DFT results

dried amorphous SiO2, with strained, exposed Si and 1.4 free OH per nm², C atom (in C6H16HfN2; bonded to 3 H and N; C-N 1.44 Å) of reacted Hf(NEtMe)4 (split into C6H16HfN2 (on O and Si) and 2 × C3H8N (on Si)), coverage 0.69 per nm² | r2SCAN ΔSCF on r2SCAN+rVV10 geometries (remark: not checked against measurements; one small patch, and a learned potential made the glass; the surface is metastable, as it has a lower form; other products may be lower) | ΔBE(C 1s) relative to C bonded to 3 H and 1 N in Hf(NEtMe)4(g) 0.54 eV | initial-state C 1s binding energy shift with respect to C bound to 3 H and N in gaseous TEMAH 0.99 eV | ΔBE_final-state(C 1s) relative to C bonded to 3 H and N in TEMAHf(g) -0.45 eV
wurtzite AlN doped with 16.7% B on the cation sites, (0001) thin film under 0% biaxial strain, one quasirandom Al$_{40}$B$_{8}$N$_{48}$ supercell | r2SCAN+rVV10 | V/N$_{cation}$ 19.10 Å3 | lattice parameter ratio c/a 1.604 | ⟨u⟩ 0.3813 | (σ$_{xx}$ + σ$_{yy}$)/2 with z along the plane normal, tensile positive -0.1 GPa
Ta(CH$_{3}$)$_{3}$(a) → Ta(CH$_{3}$)$_{2}$(a) + CH$_{3}$(a) at the Al-terminated Al$_{3}$Ta(110) surface | RPBE//rev-vdW-DF2 (remark: this method puts whole depositions too far uphill) | ΔE of reaction with adsorbates at infinite separation -0.15 eV
a-SiO$_{2}$ with OH:Si = 1:6 (Si$_{36}$O$_{75}$H$_{6}$ cell), reaction Si-OH + HCl → Si-Cl + H2O of one molecule with one Si-OH bond, lowest of all such bonds tested | rev-vdW-DF2 on r2SCAN+rVV10 geometries (remark: the same calculation in r2SCAN+rVV10 missed its lab check on reaction energies; the glass is a bond-switching model) | E(reacted glass) + E(gas-phase by-product) − E(pristine glass) − E(gas-phase reactant) 0.11 eV
the gas-phase reaction AlCl3(NCMe) → AlCl3 + MeCN, NCMe: acetonitrile | r2SCAN-D4//PBE0-D3(BJ) (remark: this method missed its lab check) | bond dissociation enthalpy at 298 K 122.8 kJ/mol
hydroxylated monoclinic ZrO$_{2}$($\bar{1}$11) with 4.5 bridging OH nm⁻², inhibitor layer of pyridine (bound by pyridine → pyridine*), inhibitor coverage 0.8 nm⁻² (molecules), 1.33 nm² cell | transition-state theory on HSE06-D3(BJ)//r2SCAN+rVV10 (remark: r2SCAN+rVV10 missed its lab check on layers' densities and losses; this layer may not form) | common logarithm of k$_{des}$ in s⁻¹ for the molecularly adsorbed species leaving intact at 150 °C 3.4 | common logarithm of k$_{des}$ in s⁻¹ for the molecularly adsorbed species leaving intact at 250 °C 6.0 | common logarithm of k$_{des}$ in s⁻¹ for the molecularly adsorbed species leaving intact at 350 °C 7.8 | common logarithm of k$_{des}$ in s⁻¹ for the molecularly adsorbed species leaving intact at 450 °C 9.0
the reaction MoOBr4* → MoBr4* + O* on Si-terminated Mo3Si(110) | harmonic transition-state theory on RPBE//rev-vdW-DF2 | log10 k$_{f}$(200 °C) in s⁻¹ 7.9 | log10 k$_{f}$(300 °C) in s⁻¹ 8.8 | log10 k$_{f}$(400 °C) in s⁻¹ 9.4 | 300 °C reverse rate constant per site at unit coverages, log10(k/s⁻¹) 6.9 | reactive sticking coefficient at 300 °C (log10) 0.0
trigonal lithium niobate, tantalum interstitial, chemical potentials referenced to the elemental phases | HSE06 (remark: a lower state may be missing; an unsure finite-size correction; the guest may have taken a host atom's site; a hybrid suits this metal reservoir poorly; not checked against measurements) | formation energy ΔE$_{f}$ with the Fermi level at the center of the bandgap -6.34 eV | lowest-formation-energy charge state at midgap 5 e | defect formation energy ΔH$_{D}$,q (q = +5, E$_{F}$ = E$_{V}$) -19.42 eV
amorphous In-Ga-Zn oxide (In:Ga:Zn = 2:3:1), O atom (bonded to 1 In, 1 Ga and 1 Zn; 2.78 Å from the defect) at an O vacancy holding two H (charge 0; as two H on metals; the missing O was bonded to 2 In, 1 Ga and 1 Zn; nearest metals In at 1.8 Å, Ga at 2.1 Å, Zn at 2.4 Å, In at 2.4 Å and In at 3.4 Å) | r2SCAN (remark: not checked against measurements; a learned potential made the glass; with the core hole its sign may differ) | initial-state O 1s core-level binding energy shift relative to the O average in the defect-free film -0.16 eV | initial-state O 1s core-level binding energy shift relative to the same atom in the defect-free structure -0.18 eV
free-standing 2H-phase MoTe$_{2}$ monolayer with one Te atom replaced by NO | r2SCAN+rVV10 + SOC (remark: such values missed their lab check) | ε(+/0) − E$_{v}$ -0.04 eV | E$_{c}$ − ε(+/0) 1.08 eV | (+1/0) transition level referenced to vacuum -4.99 eV | ε(0/−) − E$_{v}$ 0.63 eV | E$_{c}$ − ε(0/−) 0.41 eV | (0/-1) transition level referenced to vacuum -4.32 eV
interstitial H in amorphous Ga-Zn-O with an Ga/Zn atomic ratio of 5/1, charge: -1, H–Zn bond: 1.71 Å, H–Ga bond: 1.74 Å, nearest O to H: 2.37 Å | r2SCAN (remark: a learned potential made the glass; this method's wavenumbers just missed their lab check) | ω$_{max}$ of H (harmonic) 1524 cm^-1 | net atomic charge of H from Bader analysis -0.49 e
ionizing collision of an electron with a free GeOBr$_{2}$ molecule producing GeBr$_{2}$ + O⁺ + 2e | ωB97M-V//ωB97X-D3(BJ) (remark: not checked against measurements) | thermodynamic energy threshold E$_{thr}$ at 0 K 17.03 eV